Calculated properties

| formula | case | theory | remark | initial-state Ga 1s core-level binding energy shift relative to the Ga average in the defect-free film [eV] | initial-state Ga 1s core-level shift (CLS) from the same atom's binding energy in the pristine structure [eV] |
|---|---|---|---|---|---|
| a-InGaZnO$_{4}$ obtained at a quenching rate of 3 K ps⁻¹ | Ga atom (bonded to 5 O; 3.67 Å from the defect) at an O vacancy holding one H (charge +1; as H on metal; the missing O was bonded to 2 Ga and 2 Zn; nearest metals Zn at 1.6 Å, Zn at 2.2 Å, Ga at 2.3 Å, Ga at 2.6 Å and Ga at 3.5 Å) | r²SCAN | not checked against measurements; a learned potential made the glass; without the cell's charged background, about 0.2 eV higher per unit of positive charge; with the core hole its sign may differ | 0.20 | 0.22 |